formula; space group; case; method; remark; result
cubic spinel trigermanium tetranitride; -; Nd at the Ge position, 8a site (0.12, 0.12, 0.12), in equilibrium with the host's decomposition products; r2SCAN with HSE06 band edges; -; formation energy in the +3 charge state with the Fermi level at the valence band maximum 3.47 eV
tetragonal Ni6In2C; P4/mmm; -; r2SCAN; -; universal anisotropy index A^U 0.16
Tm5Ir2; C2/c; 193Ir Mössbauer spectrum; r2SCAN; -; "Ir quadrupole splitting 3.25 mm/s; V_zz at the Ir nucleus 20.4 ×10²¹ V/m²; η_Q(Ir) 0.46"
CrFeP2; Pmc21; -; r2SCAN + spin-orbit coupling; -; "Cr orbital magnetic moment (spin quantization axis along c) -0.006 μ_B; Fe orbital magnetic moment (spin quantization axis along c) 0.026 μ_B; m_L(Cr) with spins along the a direction 0.009 μ_B; m_L(Fe) with spins along the a direction 0.028 μ_B"
CaAu; Cmcm; -; r2SCAN; -; "V_zz at the Au nucleus 14.1 ×10²¹ V/m²; η_Q(Au) 0.54"
monoclinic Ba8NiRh2; C2/m; -; r2SCAN+rVV10; -; "V_zz at the Ni nucleus 2.88 ×10²¹ V/m²; η_Q(Ni) 0.10; absolute value of eQV_zz/h at the nickel nucleus 11.3 MHz; maximum nickel nuclear quadrupole resonance (NQR) frequency 5.64 MHz; V_zz at the Rh nucleus 4.56 ×10²¹ V/m²; η_Q(Rh) 0.69"
monoclinic Co2Al9(101) on hexagonal WS2(0001); -; -; r2SCAN+rVV10; -; dipole potential step across the interface -0.09 eV
Hf2Fe12P7; P-6; -; r2SCAN + spin-orbit coupling; -; "magnetocrystalline anisotropy coefficient 0.28 MJ/m³; magnetocrystalline anisotropy energy 0.048 meV per magnetic atom"
melt-quenched amorphous Sb7Se84S9; -; -; r2SCAN with HSE06's shift; -; "calculated Tauc bandgap E_g 1.571 eV; refractive index at 1550 nm 2.601"
Au2SbTe; R-3m; -; r2SCAN; -; "V_zz at the Au nucleus 0.08 ×10²¹ V/m²; η_Q(Au) 0.00; absolute value of eQV_zz/h at the gold nucleus 1.04 MHz; maximum gold nuclear quadrupole resonance (NQR) frequency 0.518 MHz"
orthorhombic AuAlTe2; Pccm; Au-197 Moessbauer spectrometry; r2SCAN+rVV10; -; "Au quadrupole splitting -4.67 mm/s; V_zz at the Au nucleus -43.6 ×10²¹ V/m²; η_Q(Au) 0.24"
In3PS3; Pmn21; -; r2SCAN+rVV10 and r2SCAN; -; polaron mass for holes 3.4 m_0
rhombohedral Sc4CoRhCu2; R-3m; -; r2SCAN; -; mean spins by Hirshfeld partitioning (Co) 1.26 μB
monoclinic Ag2NiRhF8; P2/m; -; r2SCAN; -; "Curie temperature (Tc) 76 K; spin stiffness D 286 meV Å²; micromagnetic exchange constant 0.69 pJ/m"
gurimite (Ba3V2O8); -; W substitutional on vanadium (W_V), at the chemical potential limit most favorable to the defect; r2SCAN with HSE06 band edges; further charges may be stable; formation energy in the 0 charge state with the Fermi level at the valence band maximum 0.67 eV
tetragonal LaIrP; I41md; -; r2SCAN; -; "rms thermal displacement of La atoms parallel to c at 298 K 0.084 Å; rms vibrational amplitude of lanthanum in a direction perpendicular to c at 298 K 0.082 Å; rms thermal displacement of Ir atoms parallel to c at 298 K 0.083 Å; rms vibrational amplitude of iridium in a direction perpendicular to c at 298 K 0.082 Å; rms thermal displacement of P atoms parallel to c at 298 K 0.075 Å; rms vibrational amplitude of phosphorus in a direction perpendicular to c at 298 K 0.089 Å"
orthorhombic Pb4V2O4(Se2O5)(SeO3)4; Fdd2; structure relaxed at the r²SCAN level; G₀W₀@PBE; -; calculated bandgap 4.2 eV
monoclinic Cs2Au2Hg; C2/c; Au-197 Moessbauer spectrometry; r2SCAN; -; "Au quadrupole splitting -2.53 mm/s; V_zz at the Au nucleus -23.0 ×10²¹ V/m²; η_Q(Au) 0.47"
Si3Ge channel with an a-Al0.8Er0.2O1.09N0.27 dielectric; -; -; r2SCAN; "a learned potential made the glass; this method failed its lab check"; "dielectric layer mass density 4.472 g/cm^3; ε_∞ of the gate dielectric 3.301"
bismoclite (BiOCl); -; vanadium substitutional on Bi; r2SCAN+rVV10 with HSE06 band edges; -; classical CC-diagram barrier to nonradiative electron trapping by a defect of charge +1 0.16 eV
cubic CrN(100) on rhombohedral Cs2O(10-14); -; -; r2SCAN+rVV10; -; work of separation W_sep 0.96 J m-2
GaAs0.0625Sb0.9375/AlP0.25Sb0.75 on GaSb(001); -; -; HSE06 + spin-orbit coupling; the electron barrier from the first layer into the second and hole barrier from the first layer into the second missed their lab checks; conduction band offset (AlP0.25Sb0.75 relative to GaAs0.0625Sb0.9375) 0.251 eV
orthorhombic La2CuAlS5; Cmc21; -; r2SCAN + spin-orbit coupling; -; number density of carriers of each sign without doping at 600 K 1.9e+14 cm⁻³
orthorhombic ScNbO4; Pnc2; Ti substitutional on Nb (Ti_Nb), at the chemical potential limit most favorable to the defect; r2SCAN with HSE06 band edges; -; energy of defect formation with the Fermi level at the gap centre 0.36 eV